LiNi2S2 [P-3m1], (0001) surface, sites: 1
functional: RPA, on RPBE's structures
adsorption energy of Cl in the RPA: -1.61 eV

ScIrAl5 [P4/mmm], (112) surface plane, sites: 1
functional: RPA, on RPBE's structures
adsorption energy of Cl in the RPA: -1.99 eV